Within transition-state theory on optB88-vdW//r2SCAN+rVV10, the reaction Ru(EtCp)(dmpd) → Ru(dmpd)* + EtCp* (Ru(EtCp)(dmpd) = (2,4-dimethylpentadienyl)(ethylcyclopentadienyl)ruthenium) at a full inhibitor layer of pyridine (bound by pyridine → C5H4N* + ½ H2; 4.5 per nm²), less one molecule per cell, on bare TiN(100) (1.78 nm² cell, gas at 10 Pa) (remark: not checked against measurements; from a constrained structure, not a true saddle; its electronic state is in doubt; with estimated vibrations) is found to have an Arrhenius activation energy referenced to the adsorbed state at 250 °C of 6.16 eV and a log10[k(250 °C)/s⁻¹] for the adsorbed precursor state reacting of -45.4. The reaction O-H* + Ru(EtCp)2 → O-Ru(EtCp)* + EtCpH (Ru(EtCp)2 = bis(ethylcyclopentadienyl)ruthenium) on SiC (4H polytype, (0001) surface, one OH bound to each top Si) (0.98 nm² cell, gas at 10 Pa) was studied in transition-state theory on rev-vdW-DF2//r2SCAN+rVV10 (remark: this method missed its lab check on sticking probabilities; a higher saddle may lie on the way; crowded by its periodic images; on the hexagonally stacked one of this polytype's two terraces; the saddle covers only part of the step), where its Arrhenius activation energy referenced to the adsorbed state at 250 °C equals 2.77 eV, its log10[k(250 °C)/s⁻¹] for the adsorbed precursor state reacting equals -15.2, its log10 of the backward rate constant (s⁻¹) at 250 °C equals 10.9 and its log10 of the reactive sticking coefficient at 250 °C equals -27.0. Within transition-state theory on rev-vdW-DF2//r2SCAN+rVV10, the reaction O-H* + SiMe3(NMe2) → O-SiMe3* + HNMe2 (SiMe3(NMe2) = (dimethylamino)trimethylsilane) on amorphous Al2O3 with 7.2 OH per nm² (1.11 nm² cell, gas at 10 Pa) (remark: this method missed its lab check on sticking probabilities; a higher saddle may lie on the way; one patch of a glass that a learned potential made; the saddle may be that of another motion; the slab has a lower form) is found to have an Arrhenius activation energy referenced to the adsorbed state at 250 °C of 0.75 eV, a log10[k(250 °C)/s⁻¹] for the adsorbed precursor state reacting of 5.9, a log10 of the backward rate constant (s⁻¹) at 250 °C of 13.0 and a log10 of the reactive sticking coefficient at 250 °C of -5.7. Within transition-state theory on rev-vdW-DF2//r2SCAN+rVV10, the reaction Mo(CO)6 → Mo(CO)5* + CO* at a full inhibitor layer of 2,2,6,6-tetramethyl-3,5-heptanedione (enol) (bound by Hthd → C11H19O2* + ½ H2; 1.3 per nm²) on clean W(110) (1.48 nm² cell, gas at 10 Pa) (remark: not checked against measurements; from a constrained structure, not a true saddle; its electronic state is in doubt; the rate leaves out the wait in a deeper state, so may be far too fast; the top may be a constrained point on the way into the layer; with estimated vibrations) is found to have an Arrhenius activation energy referenced to the adsorbed state at 250 °C of 1.26 eV and a log10[k(250 °C)/s⁻¹] for the adsorbed precursor state reacting of -1.8. The reaction Ru(EtCp)* + H2 → RuH(EtCp)* + H* (with that H on an atom that held the fragment) on β-Si3N4(0001) with 6.0 OH and 6.0 NH per nm², carrying the product of O-H* + Ru(EtCp)2 → O-Ru(EtCp)* + EtCpH (1.50 nm² cell, gas at 10 Pa) was studied in transition-state theory on r2SCAN+rVV10 (remark: not checked against measurements; includes a rearrangement of the surface; the slab has a lower form), where its Arrhenius activation energy referenced to the adsorbed state at 250 °C equals 0.93 eV, its log10 of the frequency factor for reaction of the adsorbed molecule in s⁻¹ at 250 °C equals 12.7, its log10[k(250 °C)/s⁻¹] for the adsorbed precursor state reacting equals 3.8 and its log10 of the gross forward rate per site in s⁻¹ at 250 °C, not corrected for the reverse reaction equals -2.8. The reaction O-H* + Ta(NMe2)5 → O-Ta(NMe2)4* + HNMe2 (Ta(NMe2)5 = pentakis(dimethylamido)tantalum) at a full inhibitor layer of (dimethylamino)trimethylsilane (bound by SiMe3(NMe2) + H* → SiC3H9* + C2H7N; 2.8 per nm²), less one molecule per cell, on amorphous SiO2 with 4.1 OH per nm² (1.45 nm² cell, gas at 10 Pa) was studied in transition-state theory on rev-vdW-DF2//r2SCAN+rVV10 (remark: not checked against measurements; one patch of a glass that a learned potential made; the slab has a lower form; with estimated vibrations), where its Arrhenius activation energy referenced to the adsorbed state at 250 °C equals 0.77 eV, its log10[k(250 °C)/s⁻¹] for the adsorbed precursor state reacting equals 3.9, its log10 of the backward rate constant (s⁻¹) at 250 °C equals 7.8 and its log10 of the reactive sticking coefficient at 250 °C equals -10.9. The reaction O-H* + HfI4 → O-HfI3* + HI at a full inhibitor layer of trimethoxy(propyl)silane (bound by Si(nPr)(OMe)3 + H* → SiC5H13O2* + CH4O; 2.5 per nm²) on a-HfO2 (6.7 OH/nm²) (1.19 nm² cell, gas at 10 Pa) was studied in transition-state theory on HSE06-D3(BJ)//r2SCAN+rVV10 (remark: not checked against measurements; an unconfirmed saddle; one patch of a glass that a learned potential made; with estimated vibrations), where its Arrhenius activation energy referenced to the adsorbed state at 250 °C equals 0.44 eV, its log10[k(250 °C)/s⁻¹] for the adsorbed precursor state reacting equals 7.9, its log10 of the backward rate constant (s⁻¹) at 250 °C equals 3.3 and its log10 of the reactive sticking coefficient at 250 °C equals -3.4. The reaction O-H* + Hf(NMe2)4 → O-Hf(NMe2)3* + HNMe2 (Hf(NMe2)4 = tetrakis(dimethylamido)hafnium) at a full inhibitor layer of ethanol (bound by EtOH + OH* → C2H5O* + H2O; 4.5 per nm²), less one molecule per cell, on hydroxylated monoclinic ZrO2(-111), with 4.5 bridging OH per nm² (1.33 nm² cell, gas at 10 Pa) was studied in transition-state theory on r2SCAN+rVV10 (remark: not checked against measurements; with estimated vibrations), where its Arrhenius activation energy referenced to the adsorbed state at 250 °C equals 0.09 eV, its log10 of the frequency factor for reaction of the adsorbed molecule in s⁻¹ at 250 °C equals 13.1, its log10[k(250 °C)/s⁻¹] for the adsorbed precursor state reacting equals 12.2, its log10 of the backward rate constant (s⁻¹) at 250 °C equals 7.2, its Arrhenius-form activation energy for release of the gaseous product from the surface at 250 °C equals 0.64 eV and its base-10 logarithm of the Arrhenius A factor for release of the gaseous product from the surface, in s⁻¹, at 250 °C equals 19.0. The reaction Ru(tmm)(CO)3 → Ru(tmm)(CO)2* + CO* (Ru(tmm)(CO)3 = tricarbonyl(trimethylenemethane)ruthenium) at a full inhibitor layer of benzotriazole (bound by benzotriazole → C6H4N3* + ½ H2; 4.7 per nm²) on clean Cu(111) (1.48 nm² cell, gas at 10 Pa) was studied in transition-state theory on optB88-vdW//r2SCAN+rVV10 (remark: not checked against measurements; a surface atom is drawn up, over an unknown barrier; from a constrained structure, not a true saddle; with estimated vibrations), where its Arrhenius activation energy referenced to the adsorbed state at 250 °C equals 2.68 eV, its log10[k(250 °C)/s⁻¹] for the adsorbed precursor state reacting equals -12.8 and its log10 of the reactive sticking coefficient at 250 °C equals -26.1. Within transition-state theory on rev-vdW-DF2//r2SCAN+rVV10, the reaction Ru(chd)(CO)3 → Ru(chd)(CO)2* + CO* (Ru(chd)(CO)3 = tricarbonyl(1,3-cyclohexadiene)ruthenium) at a full inhibitor layer of 3-hexyne (bound by hexyne → C6H9* + ½ H2; 3.2 per nm²), less one molecule per cell, on clean Ru(0001) (1.57 nm² cell, gas at 10 Pa) (remark: not checked against measurements; from a constrained structure, not a true saddle; other bonds change too; the inhibitors move aside, over an unknown barrier; the rate leaves out the wait in a deeper state, so may be far too fast; the top may be a constrained point on the way into the layer; with estimated vibrations) is found to have an Arrhenius activation energy referenced to the adsorbed state at 250 °C of 0.63 eV, a log10[k(250 °C)/s⁻¹] for the adsorbed precursor state reacting of 4.6, a log10 of the backward rate constant (s⁻¹) at 250 °C of -9.5 and a log10 of the reactive sticking coefficient at 250 °C of -9.8. Within transition-state theory on optB88-vdW//r2SCAN+rVV10, the reaction N-H* + PCl3 → N-PCl2* + HCl on a-Si2N2O (NH2: 1.7 nm⁻², OH: 3.4 nm⁻², NH: 3.4 nm⁻²) (1.18 nm² cell, gas at 10 Pa) (remark: r2SCAN+rVV10 missed its lab check on sticking probabilities; its edge-sharing tetrahedra may be unusually reactive; one patch of a glass that a learned potential made; the saddle covers only part of the step; the slab has a lower form) is found to have an Arrhenius activation energy referenced to the adsorbed state at 250 °C of 0.91 eV, a log10[k(250 °C)/s⁻¹] for the adsorbed precursor state reacting of 2.3 and a log10 of the reactive sticking coefficient at 250 °C of -8.5. Within transition-state theory on r2SCAN+rVV10, the reaction [C4H9S]* + TaCl5 → Cl* + [C4H9S]TaCl4 at a full inhibitor layer of butanethiol (bound by BuSH → C4H9S* + ½ H2; 5.9 per nm²) on clean Mo(110) (1.54 nm² cell, gas at 10 Pa) (remark: not checked against measurements; an inhibitor lifts off the surface, over an unknown barrier; from a constrained structure, not a true saddle; includes a rearrangement of the surface; the top may be a constrained point on the way into the layer; with estimated vibrations) is found to have an Arrhenius activation energy referenced to the adsorbed state at 400 °C of 2.13 eV, a log10 of the frequency factor for reaction of the adsorbed molecule in s⁻¹ at 400 °C of 12.6, a log10[k(400 °C)/s⁻¹] for the adsorbed precursor state reacting of -3.3, a log10 of the backward rate constant (s⁻¹) at 400 °C of 10.7 and a log10 of the reactive sticking coefficient at 400 °C of -15.2. The reaction O-H* + Ru(tmm)(CO)3 → O-Ru(CO)3(tmm·H)* (Ru(tmm)(CO)3 = tricarbonyl(trimethylenemethane)ruthenium) at a full inhibitor layer of acetic acid (bound by AcOH + OH* → C2H3O2* + H2O; 4.1 per nm²), less one molecule per cell, on amorphous TiO2 with 4.1 OH per nm² (1.46 nm² cell, gas at 10 Pa) was studied in transition-state theory on r2SCAN+rVV10 (remark: not checked against measurements; one patch of a glass that a learned potential made; with estimated vibrations), where its Arrhenius activation energy referenced to the adsorbed state at 250 °C equals 1.01 eV, its log10 of the frequency factor for reaction of the adsorbed molecule in s⁻¹ at 250 °C equals 12.4, its log10[k(250 °C)/s⁻¹] for the adsorbed precursor state reacting equals 2.7, its log10 of the backward rate constant (s⁻¹) at 250 °C equals 1.0 and its log10 of the gross forward rate per site in s⁻¹ at 250 °C, not corrected for the reverse reaction equals -4.2. Within transition-state theory on HSE06-D3(BJ)//r2SCAN+rVV10, the reaction NH2* + BuSH → SBu* + NH3 (BuSH = butanethiol) on AlN(0001) fully covered by NH2 and NH3 in a 3:1 ratio, one per top Al site (1.00 nm² cell, gas at 10 Pa) (remark: r2SCAN+rVV10 missed its lab check on sticking probabilities; the polar slab has an unscreened field; the saddle may be that of another motion) is found to have an Arrhenius activation energy referenced to the adsorbed state at 250 °C of 2.05 eV, a log10[k(250 °C)/s⁻¹] for the adsorbed precursor state reacting of -6.8, a log10 of the backward rate constant (s⁻¹) at 250 °C of -4.9 and a log10 of the reactive sticking coefficient at 250 °C of -19.4. The reaction O-H* + MoO2Cl2 → O-MoO2Cl* + HCl on Si(100)-(2×1) with one Si–OH and one Si–H per dimer and all Si–OH sites along the same edge of the row (1.18 nm² cell, gas at 10 Pa) was studied in transition-state theory on r2SCAN+rVV10 (remark: this method missed its lab check on sticking probabilities), where its Arrhenius activation energy referenced to the adsorbed state at 250 °C equals 0.57 eV, its log10 of the frequency factor for reaction of the adsorbed molecule in s⁻¹ at 250 °C equals 12.9, its log10[k(250 °C)/s⁻¹] for the adsorbed precursor state reacting equals 7.3, its log10 of the backward rate constant (s⁻¹) at 250 °C equals 10.9 and its log10 of the reactive sticking coefficient at 250 °C equals -2.6. Within transition-state theory on r2SCAN+rVV10, the reaction OH* + AcOH → OAc* + H2O (AcOH = acetic acid) on a-Ta2O5 (4.7 OH/nm²) (1.27 nm² cell, gas at 10 Pa) (remark: this method missed its lab check on sticking probabilities; an approximate top, which may be no true saddle; one patch of a glass that a learned potential made; the slab has a lower form; with estimated vibrations) is found to have an Arrhenius activation energy referenced to the adsorbed state at 250 °C of 0.32 eV, a log10 of the frequency factor for reaction of the adsorbed molecule in s⁻¹ at 250 °C of 12.4, a log10[k(250 °C)/s⁻¹] for the adsorbed precursor state reacting of 9.3, a log10 of the backward rate constant (s⁻¹) at 250 °C of 12.7 and a log10 of the reactive sticking coefficient at 250 °C of 0.0.